Calculated properties

| crystal | symmetry | theory | ΔEf [eV per atom] |
|---|---|---|---|
| Ni5S8 | R-3m, #166 | PBE | -0.22 |
| CsNb2S4 | P-6m2, #187 | r2SCAN | -1.45 |